First-principles data

NaZr$_2$PTe$_2$ in R-3m by BEEF-vdW => density of states within about 0.2 eV of the Fermi energy 0.298 states/eV per atom
CrNiP in P-62m by optB88-vdW => density of states within about 0.2 eV of the Fermi energy 0.753 states/eV per atom, DOS spin polarization near E$_F$ 27.92 %, highest spin moment of any atom 2.454 μ_B
YAlGe in P-6m2 by HISS => density of states within about 0.2 eV of the Fermi energy 0.160 states/eV per atom, mean carrier speed at the Fermi energy 5.588 10⁵ m/s
LiCu$_2$Si in Fm-3m by DFT (r2SCAN) => density of states within about 0.2 eV of the Fermi energy 0.215 states/eV per atom, mean carrier speed at the Fermi energy 11.01 10⁵ m/s